DFT results

PBE+D3 run on In3GaS4 (space group Cm) finished: mean electron mass = 0.16 electron masses